Within optB88-vdW//rev-vdW-DF2, the reaction Ru(acac)2(CO)2* + O* → Ru(acac)(CO)2* + CH3C(O)2CHC(CH3)O* on Ru(0001) precovered with 5.0 O per nm² (1.59 nm² cell, acac: acetylacetonate) (remark: the same calculation in rev-vdW-DF2 missed its lab check on clean surfaces' barriers; a lower path, on which other bonds change too, may exist; only an estimate, as no saddle converged; the clean surface's cell may differ in width; the clean surface's value is doubtful) is found to have a difference in gas-referenced transition-state energy between the covered and clean surfaces (covered − clean) of 0.99 eV.